{"formula": "orthorhombic MgP2", "sg": "Cmce", "case": "Pb-on-P substitution (3-fold site), site fraction 1/48", "xc": "PET-OMat-S (machine-learned potential)", "energy of substitution [eV]": 1.9}